Within r²SCAN+rVV10, Na3CePu2Se6 [C2/m] is found to have a mean Bader atomic volume of sodium of 9.7 Å³, a mean Bader atomic volume of cerium of 21.1 Å³, a mean Bader atomic volume of plutonium of 21.6 Å³ and a mean Bader atomic volume of selenium of 37.9 Å³.

Within r2SCAN, CrMnIrAl [F-43m] is found to have a mean Bader atomic volume of chromium of 12.1 Å³, a mean Bader atomic volume of manganese of 10.8 Å³, a mean Bader atomic volume of iridium of 25.9 Å³ and a mean Bader atomic volume of aluminum of 6.2 Å³.

Within r2SCAN, EuCuScSeS2 [Cmcm] is found to have a mean Bader atomic volume of europium of 19.8 Å³, a mean Bader atomic volume of copper of 12.7 Å³, a mean Bader atomic volume of scandium of 10.5 Å³, a mean Bader atomic volume of selenium of 27.4 Å³ and a mean Bader atomic volume of sulfur of 27.2 Å³.

Within r2SCAN, BaSr2Ca6 [P42/mnm] is found to have a mean Bader atomic volume of barium of 44.7 Å³, a mean Bader atomic volume of strontium of 34.8 Å³ and a mean Bader atomic volume of calcium of 51.3 Å³.

Within r2SCAN, Mg4MnRh5 [P4/mmm] is found to have a mean Bader atomic volume of magnesium of 5.1 Å³, a mean Bader atomic volume of manganese of 10.6 Å³ and a mean Bader atomic volume of rhodium of 22.9 Å³.

tetragonal AuAlSe2 [No. 84] was studied in r²SCAN+rVV10, where its mean Bader atomic volume of gold equals 30.9 Å³, its mean Bader atomic volume of aluminum equals 6.1 Å³ and its mean Bader atomic volume of selenium equals 35.8 Å³.

Within r2SCAN, tetragonal LaIrCN [No. 129] is found to have a mean Bader atomic volume of lanthanum of 19.1 Å³, a mean Bader atomic volume of iridium of 15.9 Å³, a mean Bader atomic volume of carbon of 6.9 Å³ and a mean Bader atomic volume of nitrogen of 13.2 Å³.

Within r²SCAN+rVV10, triclinic C20H18Br4Cl2I2N2O2 [No. 2] is found to have a mean Bader atomic volume of chlorine of 29.0 Å³.

tetragonal La2ZnP4 [No. 115] was studied in r2SCAN, where its mean Bader atomic volume of lanthanum equals 20.7 Å³, its mean Bader atomic volume of zinc equals 13.9 Å³ and its mean Bader atomic volume of phosphorus equals 24.3 Å³.

Within r2SCAN, rhombohedral ZnSnO3 [No. 167] is found to have a mean Bader atomic volume of zinc of 10.3 Å³, a mean Bader atomic volume of tin of 9.6 Å³ and a mean Bader atomic volume of oxygen of 12.4 Å³.

tetragonal BaCu4TiO(PO4)4 [No. 129] was studied in r²SCAN+U, where its mean Bader atomic volume of barium equals 25.0 Å³, its mean Bader atomic volume of copper equals 10.8 Å³, its mean Bader atomic volume of titanium equals 7.8 Å³, its mean Bader atomic volume of phosphorus equals 2.7 Å³ and its mean Bader atomic volume of oxygen equals 14.3 Å³.

Nb2FePt [P4/mmm] was studied in r2SCAN, where its mean Bader atomic volume of niobium equals 14.1 Å³, its mean Bader atomic volume of iron equals 13.8 Å³ and its mean Bader atomic volume of platinum equals 19.8 Å³.

Within r²SCAN+rVV10, triclinic C20H16N4O16Pr2 [No. 2] is found to have a mean Bader atomic volume of nitrogen of 14.0 Å³, a mean Bader atomic volume of hydrogen of 3.4 Å³, a mean Bader atomic volume of praseodymium of 16.3 Å³, a mean Bader atomic volume of carbon of 8.2 Å³ and a mean Bader atomic volume of oxygen of 16.0 Å³.

Within r2SCAN, Rb2Ca2(SO4)3 [P213] is found to have a mean Bader atomic volume of rubidium of 27.2 Å³, a mean Bader atomic volume of calcium of 11.9 Å³, a mean Bader atomic volume of sulfur of 3.4 Å³ and a mean Bader atomic volume of oxygen of 17.4 Å³.

Within r²SCAN+rVV10, monoclinic C13H12BrN3O4 [No. 9] is found to have a mean Bader atomic volume of carbon of 9.2 Å³, a mean Bader atomic volume of hydrogen of 6.2 Å³, a mean Bader atomic volume of oxygen of 15.7 Å³, a mean Bader atomic volume of nitrogen of 11.6 Å³ and a mean Bader atomic volume of bromine of 37.3 Å³.

Within r2SCAN, Sr2RhZn3 [Pmm2] is found to have a mean Bader atomic volume of strontium of 20.3 Å³, a mean Bader atomic volume of rhodium of 29.5 Å³ and a mean Bader atomic volume of zinc of 24.9 Å³.

Within r2SCAN, monoclinic Sc4Ni2InGe4 [No. 12] is found to have a mean Bader atomic volume of scandium of 11.6 Å³, a mean Bader atomic volume of nickel of 14.5 Å³, a mean Bader atomic volume of indium of 25.6 Å³ and a mean Bader atomic volume of germanium of 22.3 Å³.

Within r²SCAN+rVV10, cubic Ca2AgSb [No. 225] is found to have a mean Bader atomic volume of calcium of 14.8 Å³, a mean Bader atomic volume of silver of 32.1 Å³ and a mean Bader atomic volume of antimony of 42.9 Å³.

RbNaScCl5 [C2/c] was studied in r²SCAN+rVV10, where its mean Bader atomic volume of rubidium equals 28.9 Å³, its mean Bader atomic volume of sodium equals 10.2 Å³, its mean Bader atomic volume of scandium equals 9.6 Å³ and its mean Bader atomic volume of chlorine equals 34.8 Å³.

Within r²SCAN+rVV10, monoclinic Y4GaI5 [No. 12] is found to have a mean Bader atomic volume of yttrium of 17.8 Å³, a mean Bader atomic volume of gallium of 36.2 Å³ and a mean Bader atomic volume of iodine of 45.4 Å³.

Mg4AgGa5 [P4/mmm] was studied in r2SCAN, where its mean Bader atomic volume of magnesium equals 6.6 Å³, its mean Bader atomic volume of silver equals 18.2 Å³ and its mean Bader atomic volume of gallium equals 27.0 Å³.

Within r2SCAN, cubic Zr2MoRh [No. 225] is found to have a mean Bader atomic volume of zirconium of 13.9 Å³, a mean Bader atomic volume of molybdenum of 21.2 Å³ and a mean Bader atomic volume of rhodium of 22.3 Å³.

Within r2SCAN, rhombohedral NaInTa(PO4)3 [No. 161] is found to have a mean Bader atomic volume of sodium of 9.7 Å³, a mean Bader atomic volume of indium of 10.6 Å³, a mean Bader atomic volume of tantalum of 9.2 Å³, a mean Bader atomic volume of phosphorus of 2.8 Å³ and a mean Bader atomic volume of oxygen of 16.8 Å³.

tetragonal ScHfIn [No. 107] was studied in r2SCAN, where its mean Bader atomic volume of scandium equals 13.2 Å³, its mean Bader atomic volume of hafnium equals 25.4 Å³ and its mean Bader atomic volume of indium equals 28.7 Å³.

Within r2SCAN, trigonal BiNiIO6 [No. 163] is found to have a mean Bader atomic volume of bismuth of 17.8 Å³, a mean Bader atomic volume of nickel of 8.7 Å³, a mean Bader atomic volume of iodine of 8.6 Å³ and a mean Bader atomic volume of oxygen of 13.5 Å³.

orthorhombic Y2GaSi [No. 38] was studied in r2SCAN, where its mean Bader atomic volume of yttrium equals 17.5 Å³, its mean Bader atomic volume of gallium equals 27.1 Å³ and its mean Bader atomic volume of silicon equals 29.1 Å³.

Within r2SCAN, orthorhombic MnNi3 [No. 65] is found to have a mean Bader atomic volume of manganese of 10.3 Å³ and a mean Bader atomic volume of nickel of 11.6 Å³.

Within r2SCAN, ScCu2Zn5 [Immm] is found to have a mean Bader atomic volume of scandium of 11.7 Å³, a mean Bader atomic volume of copper of 15.3 Å³ and a mean Bader atomic volume of zinc of 14.9 Å³.

Within r2SCAN, trigonal Zr8O2N [No. 164] is found to have a mean Bader atomic volume of zirconium of 21.2 Å³, a mean Bader atomic volume of oxygen of 11.6 Å³ and a mean Bader atomic volume of nitrogen of 11.8 Å³.

Within r2SCAN, V14MoRu [P4/mmm] is found to have a mean Bader atomic volume of vanadium of 12.5 Å³, a mean Bader atomic volume of molybdenum of 19.1 Å³ and a mean Bader atomic volume of ruthenium of 20.2 Å³.

Within r2SCAN, tetragonal Ba2MgGa3Ge4 [No. 115] is found to have a mean Bader atomic volume of barium of 26.6 Å³, a mean Bader atomic volume of magnesium of 7.7 Å³, a mean Bader atomic volume of gallium of 19.9 Å³ and a mean Bader atomic volume of germanium of 28.3 Å³.

Within r²SCAN+rVV10, cubic Cs2TeAt6 [No. 225] is found to have a mean Bader atomic volume of cesium of 41.7 Å³, a mean Bader atomic volume of tellurium of 25.3 Å³ and a mean Bader atomic volume of astatine of 53.0 Å³.